Simulation summary

| Crystal | Case | Method | Remark | Result |
|---|---|---|---|---|
| single Mo adatom on Ta(110) with 0.25 ML Mg substituted into the top layer | - | transition-state theory on r²SCAN+rVV10 | not checked against measurements; the search for paths was incomplete; the adatom is metastable, as it's lower once it enters or rearranges the surface; a saddle lies slightly off the traced path; the added element's arrangement is assumed | adatom hop rate per path along the easy diffusion direction at 25 °C 1.3e-13 s⁻¹; adatom hop rate per path along the easy diffusion direction at 100 °C 2e-08 s⁻¹; adatom hop rate per path along the easy diffusion direction at 250 °C 0.016 s⁻¹; adatom hop rate per path along the easy diffusion direction at 400 °C 31 s⁻¹ |
| the gas-phase dissociative electron attachment e⁻ + InCl(OiPr) → In(OiPr) + Cl⁻ | - | CCSD(T)//ωB97X-D3(BJ) | not checked against measurements | thermochemical reaction threshold ΔE(0 K) -1.57 eV |
| (101) surface of α-cristobalite SiO2 with a single-silanol density of 4.9 nm⁻² | etch step (*O)SiF3 + H2S(g) → *OH + SiF3(SH)(g) (H2S breaking the last Si-O back bond; once the site has reacted with 2 HF), 1.63 nm² slab model | r²SCAN+rVV10 | - | top of the slab's occupied states relative to vacuum at the end of the step, with any evolved gas removed -8.05 eV; lowest unoccupied energy level of the slab relative to vacuum after the reaction step and removal of any gaseous product -1.43 eV; dipole moment change Δμz per cell (z pointing out of the surface, after minus before the step, any volatile product removed) 0.12 e Å |
| ligand-exchange pathway from Rh(CH2CHCH2)(CO)2 + Zn(C2H5)2 to Rh(C2H5)(CO)2 + Zn(CH2CHCH2)(C2H5) in the gas phase | - | PW6B95-D3(BJ) on a saddle from the learned potential OrbMol-v2 | not checked against measurements; DFT didn't confirm this saddle | electronic energy of the singlet transition state relative to the separated reactants 12.8 kJ mol⁻¹ |